| Formula | System | Method | Remark | Result |
|---|---|---|---|---|
| PH₃(ads) on bare β-phase Mo₂N(001) | coverage 0.69 × 10¹⁴ cm⁻², molecular state | r²SCAN+rVV10 | the surface is metastable, as it has a lower form; at best metastable, as a reacted form is lower in r2SCAN+rVV10 | shortest adsorbate–surface P–Mo distance 2.48 Å; largest Δr(P–H) upon adsorption -0.006 Å |
| PF₂ adsorbate on Mo(110) | - | rev-vdW-DF2 | - | shortest P-Mo distance (adsorbate P, surface Mo) 2.40 Å; F-P bond length of the adsorbed species 1.64 Å |